Computed values

## ZnO, point defect Se_O, ground-state structure at each charge state q
HSE06 results
remark: a charge isn't stable at this strain; not checked against measurements
hydrostatic strain-induced shift in formation energy for charge state q = +1 at ΔV/V = -1.5%, with E_F at the valence band maximum: 238 meV
hydrostatic strain-induced shift in formation energy for charge state q = +1 at ΔV/V = +1.5%, with E_F at the valence band maximum: -232 meV
change in defect formation energy at +2% biaxial strain in the (001) plane for charge state +1, with the Fermi level at the VBM: -464 meV
E_form(ε = +1%) − E_form(ε = 0), uniaxial σ ∥ [100], q = +1, E_F = E_V, lowest-energy orientation: -50 meV

## MgO, V_Mg–Sc_Mg center, ground-state structure at each charge state q
HSE06 results
remark: the supercell may bias an open shell's anisotropy; not checked against measurements
formation energy change ΔE_form of the defect in charge state 0 for a -1.5% hydrostatic change in cell volume: 76 meV
formation energy change ΔE_form of the defect in charge state 0 for a +1.5% hydrostatic change in cell volume: -78 meV
strain-induced change in formation energy of the defect in charge state 0, most favourable orientation, (001) biaxial strain of -2%: 90 meV
strain-induced change in formation energy of the defect in charge state 0, most favourable orientation, (001) biaxial strain of +2%: -190 meV
ΔE_form (-1% strain, uniaxial stress ∥ [110], q = 0, most stable orientation): 18 meV
ΔE_form (+1% strain, uniaxial stress ∥ [110], q = 0, most stable orientation): -47 meV

## 4H-SiC, S_C–O_C center, ground-state structure at each charge state q
HSE06 results
remark: not checked against measurements
hydrostatic strain-induced shift in formation energy for charge state q = +2 at ΔV/V = -1.5%, with E_F at the valence band maximum: 230 meV
hydrostatic strain-induced shift in formation energy for charge state q = +2 at ΔV/V = +1.5%, with E_F at the valence band maximum: -225 meV
change in defect formation energy at -2% biaxial strain in the (001) plane for charge state +2, with the Fermi level at the VBM: 678 meV
change in defect formation energy at +2% biaxial strain in the (001) plane for charge state +2, with the Fermi level at the VBM: -378 meV
E_form(ε = -1%) − E_form(ε = 0), uniaxial σ ∥ [100], q = +2, E_F = E_V, lowest-energy orientation: 150 meV
E_form(ε = +1%) − E_form(ε = 0), uniaxial σ ∥ [100], q = +2, E_F = E_V, lowest-energy orientation: -172 meV

## monoclinic Ga2O3, Cl_O–Ca_Ga center, ground-state structure at each charge state q
HSE06 results
remark: the supercell may bias an open shell's anisotropy; not checked against measurements
hydrostatic strain-induced shift in formation energy for charge state q = +2 at ΔV/V = -1.5%, with E_F at the valence band maximum: 336 meV
hydrostatic strain-induced shift in formation energy for charge state q = +2 at ΔV/V = +1.5%, with E_F at the valence band maximum: -340 meV
change in defect formation energy at -2% biaxial strain in the (001) plane for charge state +2, with the Fermi level at the VBM: 652 meV
change in defect formation energy at +2% biaxial strain in the (001) plane for charge state +2, with the Fermi level at the VBM: -547 meV
strain-induced shift in formation energy for charge state q = +2 with E_F at the valence band maximum, uniaxial stress along [100], ε = -1%: 66 meV
strain-induced shift in formation energy for charge state q = +2 with E_F at the valence band maximum, uniaxial stress along [100], ε = +1%: -66 meV

## AlN, V_N–Hf_Al center, ground-state structure at each charge state q
HSE06 results
remark: not checked against measurements
hydrostatic strain-induced shift in formation energy for charge state q = -1 at ΔV/V = -1.5%, with E_F at the valence band maximum: 138 meV
hydrostatic strain-induced shift in formation energy for charge state q = -1 at ΔV/V = +1.5%, with E_F at the valence band maximum: -143 meV
change in defect formation energy at -2% biaxial strain in the (001) plane for charge state -1, with the Fermi level at the VBM: 393 meV
change in defect formation energy at +2% biaxial strain in the (001) plane for charge state -1, with the Fermi level at the VBM: -532 meV
E_form(ε = -1%) − E_form(ε = 0), uniaxial σ ∥ [100], q = -1, E_F = E_V, lowest-energy orientation: 61 meV
E_form(ε = +1%) − E_form(ε = 0), uniaxial σ ∥ [100], q = -1, E_F = E_V, lowest-energy orientation: -130 meV

## Si, O_i–Se_Si center, ground-state structure at each charge state q
HSE06 results
hydrostatic strain-induced shift in formation energy for charge state q = +2 at ΔV/V = -1.5%, with E_F at the valence band maximum: 157 meV
hydrostatic strain-induced shift in formation energy for charge state q = +2 at ΔV/V = +1.5%, with E_F at the valence band maximum: -154 meV
change in defect formation energy at -2% biaxial strain in the (001) plane, most favorable orientation, charge state +2, Fermi level at the VBM: 435 meV
change in defect formation energy at +2% biaxial strain in the (001) plane, most favorable orientation, charge state +2, Fermi level at the VBM: 61 meV
E_form(ε = -1%) − E_form(ε = 0), uniaxial σ ∥ [110], q = +2, E_F = E_V, lowest-energy orientation: 156 meV
E_form(ε = +1%) − E_form(ε = 0), uniaxial σ ∥ [110], q = +2, E_F = E_V, lowest-energy orientation: -36 meV

## GaN, F_i–Fe_Ga center, ground-state structure at each charge state q
HSE06 results
remark: not checked against measurements
hydrostatic strain-induced shift in formation energy for charge state q = -1 at ΔV/V = -1.5%, with E_F at the valence band maximum: 177 meV
hydrostatic strain-induced shift in formation energy for charge state q = -1 at ΔV/V = +1.5%, with E_F at the valence band maximum: -172 meV
change in defect formation energy at -2% biaxial strain in the (001) plane for charge state -1, with the Fermi level at the VBM: 294 meV
change in defect formation energy at +2% biaxial strain in the (001) plane for charge state -1, with the Fermi level at the VBM: -439 meV
E_form(ε = -1%) − E_form(ε = 0), uniaxial σ ∥ [100], q = -1, E_F = E_V, lowest-energy orientation: 12 meV
E_form(ε = +1%) − E_form(ε = 0), uniaxial σ ∥ [100], q = -1, E_F = E_V, lowest-energy orientation: -88 meV

## m-ZrO2, La_Zr–Cl_O center, ground-state structure at each charge state q
HSE06 results
remark: not checked against measurements
hydrostatic strain-induced shift in formation energy for charge state q = +2 at ΔV/V = -1.5%, with E_F at the valence band maximum: 355 meV
hydrostatic strain-induced shift in formation energy for charge state q = +2 at ΔV/V = +1.5%, with E_F at the valence band maximum: -398 meV
change in defect formation energy at +2% biaxial strain in the (001) plane for charge state +2, with the Fermi level at the VBM: -642 meV
strain-induced shift in formation energy for charge state q = +2 with E_F at the valence band maximum, uniaxial stress along [100], ε = -1%: 94 meV
strain-induced shift in formation energy for charge state q = +2 with E_F at the valence band maximum, uniaxial stress along [100], ε = +1%: -104 meV

## GaAs, Te_As–As_Ga center, ground-state structure at each charge state q
HSE06 results
hydrostatic strain-induced shift in formation energy for charge state q = +1 at ΔV/V = -1.5%, with E_F at the valence band maximum: 105 meV
hydrostatic strain-induced shift in formation energy for charge state q = +1 at ΔV/V = +1.5%, with E_F at the valence band maximum: -104 meV
change in defect formation energy at -2% biaxial strain in the (001) plane, most favorable orientation, charge state +1, Fermi level at the VBM: 235 meV
change in defect formation energy at +2% biaxial strain in the (001) plane, most favorable orientation, charge state +1, Fermi level at the VBM: -29 meV
E_form(ε = -1%) − E_form(ε = 0), uniaxial σ ∥ [110], q = +1, E_F = E_V, lowest-energy orientation: 82 meV
E_form(ε = +1%) − E_form(ε = 0), uniaxial σ ∥ [110], q = +1, E_F = E_V, lowest-energy orientation: -23 meV

## α-Al2O3 in R-3c, Mg on Al's site next to interstitial Cu, in its lowest form at each charge
HSE06 results
remark: not checked against measurements
formation energy change ΔE_form of the defect in charge state 0 for a -1.5% hydrostatic change in cell volume: 330 meV
formation energy change ΔE_form of the defect in charge state 0 for a +1.5% hydrostatic change in cell volume: -321 meV
formation enthalpy change of the defect in charge state 0 with -2% equibiaxial strain in the (001) plane: 469 meV
formation enthalpy change of the defect in charge state 0 with +2% equibiaxial strain in the (001) plane: -442 meV
ΔE_form (-1% strain, uniaxial stress ∥ [100], q = 0, most stable orientation): 81 meV
ΔE_form (+1% strain, uniaxial stress ∥ [100], q = 0, most stable orientation): -79 meV

## monoclinic HfO2, Cu_i–Ca_Hf center, ground-state structure at each charge state q
HSE06 results
remark: not checked against measurements
hydrostatic strain-induced shift in formation energy for charge state q = -1 at ΔV/V = -1.5%, with E_F at the valence band maximum: 268 meV
hydrostatic strain-induced shift in formation energy for charge state q = -1 at ΔV/V = +1.5%, with E_F at the valence band maximum: -255 meV
change in defect formation energy at -2% biaxial strain in the (001) plane for charge state -1, with the Fermi level at the VBM: 547 meV
change in defect formation energy at +2% biaxial strain in the (001) plane for charge state -1, with the Fermi level at the VBM: -526 meV
strain-induced shift in formation energy for charge state q = -1 with E_F at the valence band maximum, uniaxial stress along [100], ε = -1%: 118 meV
strain-induced shift in formation energy for charge state q = -1 with E_F at the valence band maximum, uniaxial stress along [100], ε = +1%: -120 meV

## HfZrO4 in Pc, Ti_Hf–La_Hf center, ordered phase of the alloy, minimum-energy defect configuration at each q
HSE06 results
remark: the pair may not be bound; the supercell may bias an open shell's anisotropy; not checked against measurements
hydrostatic strain-induced shift in formation energy for charge state q = -3 at ΔV/V = -1.5%, with E_F at the valence band maximum: 375 meV
hydrostatic strain-induced shift in formation energy for charge state q = -3 at ΔV/V = +1.5%, with E_F at the valence band maximum: -356 meV
change in defect formation energy at -2% biaxial strain in the (001) plane for charge state -3, with the Fermi level at the VBM: 385 meV
strain-induced shift in formation energy for charge state q = -3 with E_F at the valence band maximum, uniaxial stress along [100], ε = -1%: 7 meV
strain-induced shift in formation energy for charge state q = -3 with E_F at the valence band maximum, uniaxial stress along [100], ε = +1%: -10 meV

## Ge, V_Ge–N_Ge center, ground-state structure at each charge state q
HSE06 results
remark: the spin is unsure
hydrostatic strain-induced shift in formation energy for charge state q = -1 at ΔV/V = -1.5%, with E_F at the valence band maximum: -243 meV
hydrostatic strain-induced shift in formation energy for charge state q = -1 at ΔV/V = +1.5%, with E_F at the valence band maximum: 216 meV
change in defect formation energy at -2% biaxial strain in the (001) plane, most favorable orientation, charge state -1, Fermi level at the VBM: -591 meV
change in defect formation energy at +2% biaxial strain in the (001) plane, most favorable orientation, charge state -1, Fermi level at the VBM: 137 meV
E_form(ε = -1%) − E_form(ε = 0), uniaxial σ ∥ [110], q = -1, E_F = E_V, lowest-energy orientation: -246 meV
E_form(ε = +1%) − E_form(ε = 0), uniaxial σ ∥ [110], q = -1, E_F = E_V, lowest-energy orientation: -22 meV

## alpha-quartz SiO2, Mg_Si–Ga_Si center, ground-state structure at each charge state q
HSE06 results
remark: the pair may not be bound; the supercell may bias an open shell's anisotropy; not checked against measurements
hydrostatic strain-induced shift in formation energy for charge state q = -2 at ΔV/V = -1.5%, with E_F at the valence band maximum: 76 meV
hydrostatic strain-induced shift in formation energy for charge state q = -2 at ΔV/V = +1.5%, with E_F at the valence band maximum: -77 meV
change in defect formation energy at -2% biaxial strain in the (001) plane for charge state -2, with the Fermi level at the VBM: 230 meV
change in defect formation energy at +2% biaxial strain in the (001) plane for charge state -2, with the Fermi level at the VBM: -265 meV
E_form(ε = -1%) − E_form(ε = 0), uniaxial σ ∥ [100], q = -2, E_F = E_V, lowest-energy orientation: 24 meV
E_form(ε = +1%) − E_form(ε = 0), uniaxial σ ∥ [100], q = -2, E_F = E_V, lowest-energy orientation: -108 meV

## HfSiO4 in I41/amd, La on Hf's site next to Ti on Hf's site, in its lowest form at each charge
HSE06 results
remark: the supercell may bias an open shell's anisotropy; not checked against measurements
formation energy change ΔE_form of the defect in charge state 0 for a -1.5% hydrostatic change in cell volume: 247 meV
formation energy change ΔE_form of the defect in charge state 0 for a +1.5% hydrostatic change in cell volume: -254 meV
formation enthalpy change of the defect in charge state 0 with -2% equibiaxial strain in the (001) plane: 335 meV
formation enthalpy change of the defect in charge state 0 with +2% equibiaxial strain in the (001) plane: -385 meV
ΔE_form (-1% strain, uniaxial stress ∥ [100], q = 0, most stable orientation): 58 meV
ΔE_form (+1% strain, uniaxial stress ∥ [100], q = 0, most stable orientation): -114 meV

## fluorite CaF2, Na_Ca–Na_Ca center, ground-state structure at each charge state q
HSE06 results
remark: the spin is unsure; the supercell may bias an open shell's anisotropy; not checked against measurements
formation energy change ΔE_form of the defect in charge state 0 for a -1.5% hydrostatic change in cell volume: 42 meV
formation energy change ΔE_form of the defect in charge state 0 for a +1.5% hydrostatic change in cell volume: -52 meV
strain-induced change in formation energy of the defect in charge state 0, most favourable orientation, (001) biaxial strain of -2%: -36 meV
strain-induced change in formation energy of the defect in charge state 0, most favourable orientation, (001) biaxial strain of +2%: -261 meV
ΔE_form (-1% strain, uniaxial stress ∥ [110], q = 0, most stable orientation): -2 meV
ΔE_form (+1% strain, uniaxial stress ∥ [110], q = 0, most stable orientation): -41 meV

## InP, Mg_In–Be_In center, ground-state structure at each charge state q
HSE06 results
remark: the pair may not be bound
hydrostatic strain-induced shift in formation energy for charge state q = -2 at ΔV/V = -1.5%, with E_F at the valence band maximum: -184 meV
hydrostatic strain-induced shift in formation energy for charge state q = -2 at ΔV/V = +1.5%, with E_F at the valence band maximum: 171 meV
change in defect formation energy at -2% biaxial strain in the (001) plane, most favorable orientation, charge state -2, Fermi level at the VBM: -389 meV
change in defect formation energy at +2% biaxial strain in the (001) plane, most favorable orientation, charge state -2, Fermi level at the VBM: -60 meV
E_form(ε = -1%) − E_form(ε = 0), uniaxial σ ∥ [110], q = -2, E_F = E_V, lowest-energy orientation: -161 meV
E_form(ε = +1%) − E_form(ε = 0), uniaxial σ ∥ [110], q = -2, E_F = E_V, lowest-energy orientation: -17 meV

## rutile SnO2, N_O–In_Sn center, ground-state structure at each charge state q
HSE06 results
remark: the pair may not be bound; the supercell may bias an open shell's anisotropy; not checked against measurements
hydrostatic strain-induced shift in formation energy for charge state q = -1 at ΔV/V = -1.5%, with E_F at the valence band maximum: 155 meV
hydrostatic strain-induced shift in formation energy for charge state q = -1 at ΔV/V = +1.5%, with E_F at the valence band maximum: -151 meV
change in defect formation energy at -2% biaxial strain in the (001) plane for charge state -1, with the Fermi level at the VBM: 256 meV
change in defect formation energy at +2% biaxial strain in the (001) plane for charge state -1, with the Fermi level at the VBM: -219 meV
E_form(ε = -1%) − E_form(ε = 0), uniaxial σ ∥ [100], q = -1, E_F = E_V, lowest-energy orientation: 26 meV
E_form(ε = +1%) − E_form(ε = 0), uniaxial σ ∥ [100], q = -1, E_F = E_V, lowest-energy orientation: -24 meV

## bixbyite In2O3, Ga_In–C_O center, ground-state structure at each charge state q
HSE06 results
remark: not checked against measurements
hydrostatic strain-induced shift in formation energy for charge state q = +4 at ΔV/V = -1.5%, with E_F at the valence band maximum: 277 meV
hydrostatic strain-induced shift in formation energy for charge state q = +4 at ΔV/V = +1.5%, with E_F at the valence band maximum: -282 meV
change in defect formation energy at -2% biaxial strain in the (001) plane, most favorable orientation, charge state +4, Fermi level at the VBM: 234 meV
change in defect formation energy at +2% biaxial strain in the (001) plane, most favorable orientation, charge state +4, Fermi level at the VBM: -427 meV
E_form(ε = -1%) − E_form(ε = 0), uniaxial σ ∥ [110], q = +4, E_F = E_V, lowest-energy orientation: 4 meV
E_form(ε = +1%) − E_form(ε = 0), uniaxial σ ∥ [110], q = +4, E_F = E_V, lowest-energy orientation: -112 meV